[r2SCAN+SOC] Au6In (space group P4/mmm), Pb substituting for In, 1 in 4: density of states within about 0.4 eV of the Fermi level = 0.305 states/eV per atom
[HSE06] ScTe (space group P63/mmc), Zr substituting for Sc, 1 in 16 (remark: doubtful): density of states within about 0.4 eV of the Fermi level = 0.502 states/eV per atom
[r2SCAN+D3(BJ)] AuSnSb (space group No. 156): density of states within about 0.4 eV of the Fermi level = 0.449 states/eV per atom
[r2SCAN+D4] SrInBi2 (space group No. 123), neutral In_{i} defect, 32-atom cell: density of states within about 0.4 eV of the Fermi level = 0.429 states/eV per atom
[PBEsol] Mg2RhBiO6 (space group No. 146), neutral Mg_{i} defect, 40-atom cell: density of states within about 0.4 eV of the Fermi level = 0.298 states/eV per atom
[PBEsol] CrPd5Te (space group No. 123) (remark: not the ground state): density of states within about 0.4 eV of the Fermi level = 0.837 states/eV per atom, spin polarisation near the Fermi level = 62.75 %, largest spin moment on one atom = 3.252 μB
[HISS] YbCuPbSe3 (space group Cmcm), Ag substituting for Cu, 1 in 6: density of states within about 0.4 eV of the Fermi level = 0.557 states/eV per atom
[PBEsol] ZrNiGe (space group No. 129), Bi_{Ge} defect, 1 in 8: density of states within about 0.4 eV of the Fermi level = 0.570 states/eV per atom
[r²SCAN] Bi5S7 (space group No. 12): density of states within about 0.4 eV of the Fermi level = 0.297 states/eV per atom
[LDA] La8Sb5Te (space group I-4), neutral Sb vacancy (site 2 of 2), 28-atom cell: density of states within about 0.4 eV of the Fermi level = 1.072 states/eV per atom
[LDA] Au6Cu3Ga2 (space group No. 2): density of states within about 0.4 eV of the Fermi level = 0.276 states/eV per atom
[AM05] Mg5Ga2 (space group No. 15): density of states within about 0.4 eV of the Fermi level = 0.329 states/eV per atom
[HSE06] La2PdCuGe2 (space group No. 187), Si_{Ge} defect (next to 3 Pd), 25% Si: density of states within about 0.4 eV of the Fermi level = 0.410 states/eV per atom
[HSE06] Ti3Sn (space group No. 221), Pt_{Sn} defect, 25% Pt: density of states within about 0.4 eV of the Fermi level = 0.907 states/eV per atom
[r²SCAN] YNi2B2C (space group I4/mmm), neutral Y vacancy, 30-atom cell: density of states within about 0.4 eV of the Fermi level = 0.319 states/eV per atom
[mBEEF] Ti4RhPd (space group No. 123), neutral V_{Rh} defect, 54-atom cell: density of states within about 0.4 eV of the Fermi level = 0.691 states/eV per atom